Hf2Si [I4/mcm], +1.2% biaxial strain in the (001) plane by PET-OMAD-S (machine-learned potential) => mean atomic volume 18.5 A^3/atom
MgSnBi2 [I-42d, No. 122] by PET-OMAD-S (machine-learned potential) => mean atomic volume 37.3 A^3/atom